| Formula | Symmetry | System | Functional | Result |
|---|---|---|---|---|
| Ge4SeS3 | P-1 | I on S's site, an ordered alloy, on the 2i site with 3 Ge neighbours at a mean 2.43 Å | r2SCAN+rVV10 | net atomic charge of I from Bader analysis, defect charge state +1 -0.33 e |
| 3R-MoS<sub>2</sub> | No. 160 | I<sub>S</sub> defect, Wyckoff 3a site, 3-fold coordinated by Mo, mean neighbour distance 2.40 Å | r2SCAN+rVV10 | net atomic charge of I from Bader analysis, defect charge state +1 -0.06 e; net atomic charge of I from Bader analysis, defect charge state 0 -0.12 e; net atomic charge of I from Bader analysis, defect charge state -1 -0.18 e |